DFT results

* NH2-, OH- and NH-terminated amorphous Si2N2O (1.7, 3.4 and 3.4 per nm², respectively), surface Si atom (bonded to O and 2 N, and to C of the adsorbate; 2.0 Å below the adsorbate-free surface's top heavy atom) beside reacted CF2 (inserted into a surface Si-N bond), adsorption density 0.85 nm⁻²: r2SCAN+rVV10 (remark: one small patch, and a learned potential made the glass; the surface is metastable, as it has a lower form; other products may be lower) bond length Si-O 1.62 Å, shortest bond length Si-N 1.71 Å, longest bond length Si-N 1.73 Å, bond length Si-C (to the adsorbate) 1.91 Å
* ZB InP, silicon-oxygen pair (Si_In–O_P), defect charge 0, Cs point symmetry: HSE06 at r2SCAN's lattice bond length Si-O (at the defect, 64-site cell, one k-point) 1.611 Å